Computed values

## SiH$_{2}$I on Ni/Si-terminated NiSi(111) with 2.6 preadsorbed PF$_{3}$ per nm², slab cell with a surface area of 1.16 nm²
RPBE//rev-vdW-DF2 results
remark: the same calculation in rev-vdW-DF2 missed its lab check on clean surfaces
formation energy referenced to gas-phase SiH$_{4}$, HI and H$_{2}$: -0.58 eV
adsorption energy relative to that on the clean surface (positive = destabilized): 0.59 eV

## C on Si's site near the interface of Al2O3 on 4H-SiC(0001), 3.4 Å into the 4H-SiC from interface 1, the Si face, (0001), of 4H-SiC against Al2O3, at a site bonded to 4 C, Fermi level at the VBM of 4H-SiC, against graphite and Si
HISS results
remark: one site in one model; not checked against measurements
formation energy of the defect with charge q = +1: 4.29 eV
formation energy of the defect with charge q = 0: 4.29 eV
formation energy of the defect with charge q = -1: 8.32 eV
formation energy of the defect with charge q = -2: 11.96 eV